NiO₃Pt (space group C2/m); r2SCAN+U; ΔEf -0.84 eV per atom
K4Sr28Pb11Bi28 (space group P23); r2SCAN+rVV10; ΔEf -0.72 eV per atom
AgCrVO3F3 (space group Pnma); r2SCAN+U; ΔEf -2.28 eV per atom
CuNb₃O₈ (space group P2₁/c); DFT-HSE06; ΔEf -2.43 eV per atom
C₂F₂O₂Ru (space group Cmce); optB86b-vdW; ΔEf -1.02 eV per atom
CaPbSnTe₃ (space group Imm2); r2SCAN+rVV10; ΔEf -0.88 eV per atom
Bi2MoO6 (space group Pca21); DFT-r2SCAN; ΔEf -1.75 eV per atom
InMo3S3 (space group P63/m); DFT-r2SCAN; ΔEf -0.61 eV per atom
B₂K₂S₅ (space group Pnma); DFT-HSE06; ΔEf -0.86 eV per atom
C₂Sc₂Zn (space group I4/mmm); DFT-r2SCAN; ΔEf -0.40 eV per atom
Ca₂NbO₆Ti (space group P2₁/c); DFT-r2SCAN; ΔEf -3.27 eV per atom
Bi₂S₂Se (space group R3m); r2SCAN+rVV10; ΔEf -0.43 eV per atom